Calculated properties

Calculations on HfZr₂Se₆ in P3̄1m with DD-r2SCANH+SOC yield a computed band gap of 1.0 eV.
With r²SCAN, we obtain for ordered BaS₀.₇₅Se₀.₂₅ in Pm3̄m (same cell size and shape as Sr₄S₃Se) a computed band gap of 2.1 eV.
With HSE03, we obtain for Zr2AgIn in Cmmm a computed band gap of 0.0 eV.
With HSEsol, we obtain for RbNaIn2Si2 in P4mm a computed band gap of 0.0 eV.
Calculations on Si₄C₃Ge in P4̄3m ((001) biaxial strain, ε = -3%) with PBEsol+D3(BJ) yield a computed band gap of 0.0 eV.
With M08-SO, we obtain for CdGa₄As₄Se in R3m a computed band gap of 2.7 eV.
With HSE06, we obtain for Ca2Rh in I4/mmm a computed band gap of 0.0 eV.
Calculations on BaPt2As2 in I4/mmm with HSE06 yield a computed band gap of 0.0 eV.
Calculations on InGa₅Sb₆ in P3m1 ((101̄0) biaxial strain, ε = -1%) with HSE06 yield a computed band gap of 0.4 eV.
Calculations on MgCdZnTe3 in Cm with mTASK yield a computed band gap of 3.0 eV.
With LDA, we obtain for ordered Sc₀.₈Ga₀.₂N in I4/m a computed band gap of 0.4 eV.
Calculations on YZr₂Al in P4/mmm with HSE12 yield a computed band gap of 0.0 eV.